First-principles data

## BiLaO₂Cl₂ [P4mm]
r²SCAN results
r2SCAN gap without the coupling: 2.98 eV

## Li2TlScCl6 [R-3]
r²SCAN results
r2SCAN gap without the coupling: 3.91 eV